## amorphous HfO2 with 6.7 OH per nm², trimethylgallium adsorbed on a full inhibitor layer of butanethiol (bound by BuSH + OH* → C4H9S* + H2O; 3.3 per nm²), less one molecule per cell,, 1.19 nm² cell
transition-state theory on optB88-vdW//r2SCAN+rVV10 results
remark: not checked against measurements; one patch of a glass that a learned potential made; with estimated vibrations
Arrhenius activation energy of molecular desorption (250 °C): 1.00 eV
log10 of the rate constant of molecular desorption in s⁻¹ (150 °C): 7.3
log10 of the rate constant of molecular desorption in s⁻¹ (250 °C): 9.5
log10 of the rate constant of molecular desorption in s⁻¹ (350 °C): 11.1

## bare Ru(10-10) surface, reaction MoOCl4 → MoCl4* + O*, 0.92 nm² of surface per supercell
RPBE//r2SCAN+rVV10 results
remark: not checked against measurements; its electronic state is in doubt; r2SCAN+rVV10's magnetism here may be an artefact
reaction energy (from the separated reactants to the adsorbed products, with the surface annealed): -3.85 eV

## bare Rh(111) surface, tricarbonyl(trimethylenemethane)ruthenium adsorbed on a full inhibitor layer of aniline (bound by aniline → C6H6N* + ½ H2; 3.0 per nm²), less one molecule per cell,, 0.99 nm² supercell, gas pressure 10 Pa
transition-state theory on optB88-vdW//r2SCAN+rVV10 results
remark: not checked against measurements; its electronic state is in doubt; r2SCAN+rVV10's magnetism here may be an artefact; with estimated vibrations
log10 of the equilibrium fractional coverage by the intact molecule, ignoring reactions (250 °C): -6.2

## a-Al2O3 with an OH site density of 7.2 sites/nm², reaction O-H* + MoCl5 → O-MoCl4* + HCl at a full inhibitor layer of (dimethylamino)dimethyl(3,3,3-trifluoropropyl)silane (bound by SiMe2(C2H4CF3)(NMe2) + H* → SiC5H10F3* + C2H7N; 1.8 per nm²), 1.11 nm² of surface per supercell
optB88-vdW//r2SCAN+rVV10 results
remark: not checked against measurements; an unconfirmed saddle; one patch of a glass that a learned potential made; the slab has a lower form
transition-state energy (relative to the separated reactants): 0.32 eV
activation barrier (from the adsorbed state): 1.19 eV
shift of the transition-state energy by the inhibitor (inhibited less uninhibited surface, each at its best site): 1.55 eV